With r2SCAN+rVV10//rev-vdW-DF2, we obtain for bond cleavage in CH3CH2I* yielding CH2CH2I* and H* on the (0001) facet of Ru after preadsorption of 1.9 C5H4Et per nm² (1.59 nm² cell) (remark: the same calculation in rev-vdW-DF2 missed its lab check on clean surfaces' barriers; the saddle is mainly another motion than the bond's breaking; a reactant or product has no intact minimum; the clean surface's cell may differ in width; the clean surface's value is doubtful; further bonds break past the saddle) a change in apparent activation energy relative to the clean surface, both measured from the gas phase of 0.22 eV. Calculations on the reaction HCOOH* → HCOO* + H* on Mo(110) precovered with 5.3 Cl per nm² (1.12 nm² cell) with RPBE//rev-vdW-DF2 (remark: the barrier may be too high, as the path starts above the reactants' lowest state; the layer rearranges into a higher form than its reference, and a lower one may exist) yield a change in apparent activation energy relative to the clean surface, both measured from the gas phase of 0.46 eV. With RPBE//rev-vdW-DF2, we obtain for the reaction Ir(MeCp)(chd)* → Ir(cyclo[C(CH2)CHCHCHCH])(chd)* + H* on Ir(111) precovered with 1.2 (MeCp) per nm² (1.61 nm² cell, chd: 1,3-cyclohexadiene) (remark: it binds differently on the clean surface) a change in apparent activation energy relative to the clean surface, both measured from the gas phase of 0.43 eV. Calculations on the reaction AlH3(N(CH3)3)* → AlH3* + N(CH3)3* on Al/Sc-terminated Al3Sc(111) precovered with 10.3 Sc per nm² (1.16 nm² cell) with RPBE//rev-vdW-DF2 (remark: the clean surface's value is doubtful; further bonds break past the saddle) yield a change in apparent activation energy relative to the clean surface, both measured from the gas phase of -1.18 eV. With optB88-vdW//rev-vdW-DF2, we obtain for the reaction RhH(PF3)4* → RhH(PF3)3* + PF3* on Si-terminated MnP-type RhSi(011) (axes b < a < c) precovered with 5.1 I per nm² (1.58 nm² cell) (remark: the same calculation in rev-vdW-DF2 missed its lab check on clean surfaces' barriers; the layer rearranges into a higher form than its reference, and a lower one may exist; the search may have missed a lower arrangement of the layer; the clean surface was searched harder than the layer; it binds differently on the clean surface) a change in apparent activation energy relative to the clean surface, both measured from the gas phase of 0.66 eV. With optB88-vdW//rev-vdW-DF2, we obtain for the reaction Al(CH3)3* → Al(CH3)2* + CH3* on Al-terminated θ-CuAl2(001) precovered with 2.2 hfac per nm² (1.83 nm² cell, hfac: hexafluoroacetylacetonate) (remark: the same calculation in rev-vdW-DF2 missed its lab check on clean surfaces' barriers; the surface itself rearranges; counts from the reactant's rearranged layer; the search may have missed a lower arrangement of the layer; it binds differently on the clean surface; the clean surface's cell may differ in width) a change in apparent activation energy relative to the clean surface, both measured from the gas phase of 0.55 eV. With optB88-vdW//rev-vdW-DF2, we obtain for the reaction SiH2Cl2* → SiH2Cl* + Cl* on Co/Si-terminated CoSi(100) precovered with 8.5 Cl per nm² (1.17 nm² cell) (remark: the same calculation in rev-vdW-DF2 missed its lab check on clean surfaces' barriers; the layer rearranges into a higher form than its reference, and a lower one may exist; it binds differently on the clean surface) a change in apparent activation energy relative to the clean surface, both measured from the gas phase of 4.08 eV. Calculations on H loss from SiH4* to give SiH3* and H* on the Si-terminated (111) facet of C54-type TiSi2 already carrying 8.8 Si adatoms per nm² (1.36 nm² cell) with optB88-vdW//rev-vdW-DF2 (remark: the same calculation in rev-vdW-DF2 missed its lab check on clean surfaces' barriers; the clean surface's value is doubtful; it binds differently on the clean surface) yield a change in apparent activation energy relative to the clean surface, both measured from the gas phase of 1.03 eV. Calculations on the elementary step C2H2_ad → 2 CH_ad on Rh(111) with a Si precoverage of 15.9 × 10¹⁴ atoms/cm² (1.01 nm² cell) with optB88-vdW//rev-vdW-DF2 (remark: the same calculation in rev-vdW-DF2 missed its lab check on clean surfaces' barriers; the clean surface's value is doubtful) yield a change in apparent activation energy relative to the clean surface, both measured from the gas phase of 1.05 eV. Calculations on the reaction Ti(CH3)2Cp2* → Ti(cyclo[CCHCHCHCH])(CH3)2(Cp)* + H* on Al-terminated Al3Ti(110) precovered with 2.7 CH3CH(CH2)CH3 per nm² (1.87 nm² cell) with rev-vdW-DF2 (remark: this method missed its lab check on clean surfaces' barriers; the barrier may be too high, as the path starts above the reactants' lowest state; the clean surface's value is doubtful) yield a change in apparent activation energy relative to the clean surface, both measured from the gas phase of 0.22 eV. With r2SCAN+rVV10//rev-vdW-DF2, we obtain for the reaction HCl* + O* → OH* + Cl* on Ni/Si-terminated NiSi(111) precovered with 10.4 O per nm² (1.16 nm² cell) (remark: the same calculation in rev-vdW-DF2 missed its lab check on clean surfaces' barriers; the layer has a lower arrangement that the search missed; the surface itself rearranges; the layer rearranges into a higher form than its reference, and a lower one may exist; the search may have missed a lower arrangement of the layer; may include a further rebuilding of the surface; it binds differently on the clean surface; the top lies below the separated reactants or products) a change in apparent activation energy relative to the clean surface, both measured from the gas phase of -0.57 eV. Calculations on the reaction SiH4* → SiH3* + H* on Si-terminated CoSi2(111) precovered with 3.6 CO per nm² (1.12 nm² cell) with optB88-vdW//rev-vdW-DF2 (remark: the same calculation in rev-vdW-DF2 missed its lab check on clean surfaces' barriers; the clean surface's value is doubtful) yield a change in apparent activation energy relative to the clean surface, both measured from the gas phase of 0.67 eV. Calculations on the reaction SiHCl3* → SiCl3* + H* on Si-terminated tetragonal MoSi2(112) precovered with 12.1 O per nm² (1.24 nm² cell) with RPBE//rev-vdW-DF2 (remark: the layer has a lower arrangement that the search missed; the surface itself rearranges; may include a further rebuilding of the surface; only an estimate, as no saddle converged; it binds differently on the clean surface) yield a change in apparent activation energy relative to the clean surface, both measured from the gas phase of 0.71 eV.